S-for-Cu substitution at the (211) twin boundary in θ-CuAl2, A = 0.74 nm² per solute by PBEsol (remark: not checked against measurements; the solute relaxes over 1 Å off that site) => segregation energy from its most stable form, off the lattice sites beside an empty Cu site, in bulk CuAl2 (negative if bound) (most stable site) -0.59 eV